{"compound": "ScNi4In", "space_group": "Cmmm", "method": "BEEF-vdW", "ΔEf [eV/atom]": -0.24}
{"compound": "TlGaCl2F4", "space_group": "C2/m", "method": "LDA", "remark": "doubtful: it includes the strain energy of another functional's geometry", "ΔEf [eV/atom]": -1.91}
{"compound": "BaSr3Ag4Se6", "space_group": "Cm", "method": "HSE06", "ΔEf [eV/atom]": -1.35}
{"compound": "BaZrN2", "space_group": "P4/nmm", "method": "PBEsol", "ΔEf [eV/atom]": -1.43}
{"compound": "La2O2ClI", "space_group": "P4mm", "method": "PBEsol", "ΔEf [eV/atom]": -3.10}
{"compound": "Re2GaC", "space_group": "P63/mmc", "method": "PET-OMat-S (machine-learned potential)", "ΔEf [eV/atom]": 0.29}
{"compound": "Sr3BeN2O", "space_group": "P4/mmm", "method": "r2SCAN", "ΔEf [eV/atom]": -1.55}
{"compound": "ScLaAgCu", "space_group": "F-43m", "method": "r2SCAN+SOC", "ΔEf [eV/atom]": -0.14}
{"compound": "CdSe", "space_group": "R3m", "method": "PET-OMat-S (machine-learned potential)", "ΔEf [eV/atom]": -0.62, "observed": "CdSe (P63mc): formation enthalpy = -136 kJ/mol"}
{"compound": "K2CaZrS4", "space_group": "P2/m", "method": "optB86b-vdW", "ΔEf [eV/atom]": -1.84}
{"compound": "Rb2AuCl", "space_group": "Fm-3m", "method": "rSCAN", "ΔEf [eV/atom]": -1.18}
{"compound": "La3Y3Hg3Mg2Al", "space_group": "Imm2", "method": "PBEsol", "ΔEf [eV/atom]": -0.36}
{"compound": "NbSi3C4", "space_group": "Cm", "method": "r2SCAN+D3(BJ)-ATM", "ΔEf [eV/atom]": -0.05}
{"compound": "Ca2AlNbO6", "space_group": "Fm-3m", "method": "HSE06", "ΔEf [eV/atom]": -3.05}
{"compound": "Li6AsBi", "space_group": "P-6m2", "method": "r2SCAN", "ΔEf [eV/atom]": -0.72}
{"compound": "NaLa2TaS6", "space_group": "P21/c", "method": "BEEF-vdW", "remark": "doubtful: it includes the strain energy of another functional's geometry", "ΔEf [eV/atom]": -1.72}
{"compound": "ScNi4Sb", "space_group": "F-43m", "method": "PET-OMat-S (machine-learned potential)", "ΔEf [eV/atom]": -0.36}
{"compound": "Fr2Rb3KH6", "space_group": "Cm", "method": "PET-MAD-S 1.6 (machine-learned potential)", "ΔEf [eV/atom]": -0.19}
{"compound": "KBeSb", "space_group": "P63/mmc", "method": "rVV10", "ΔEf [eV/atom]": -0.25}
{"compound": "Ti6PdSn2", "space_group": "P-62m", "method": "MACE-MPA-0 (machine-learned potential)", "ΔEf [eV/atom]": -0.31}
{"compound": "V4WRu", "space_group": "P4/mmm", "method": "TPSS", "ΔEf [eV/atom]": -0.22}
{"compound": "PbGeAs2", "space_group": "I-42d", "method": "PBEsol", "ΔEf [eV/atom]": 0.12}
{"compound": "LaTaPO", "space_group": "P4/nmm", "method": "LDA", "ΔEf [eV/atom]": -2.13}
{"compound": "BaSrHgSb2", "space_group": "Cmc21", "method": "LDA", "remark": "doubtful: it includes the strain energy of another functional's geometry", "ΔEf [eV/atom]": -0.88}